Crystal; Space group; Method; Calculated excess of the least direct gap over the band gap by DD-RSH-CAM [eV]
magnesium aluminum selenide (MgAl2Se4); R-3m; DD-RSH-CAM with spin-orbit coupling; 0.00
GeI2La2; R-3m; DD-RSH-CAM with spin-orbit coupling; 0.15
SrAgP; P63/mmc; DD-RSH-CAM with spin-orbit coupling; 0.00
BH5Mg; P61; DD-RSH-CAM; 0.04
α-AgS2Sb; C2/c; DD-RSH-CAM with spin-orbit coupling; 0.18
ordered CsMg0.5Hg0.5F3; Fm-3m; DD-RSH-CAM with spin-orbit coupling; 0.00
rock-salt AgCl; Fm-3m; DD-RSH-CAM with spin-orbit coupling; 2.01
AsBaHMg; P3m1; DD-RSH-CAM with spin-orbit coupling; 0.44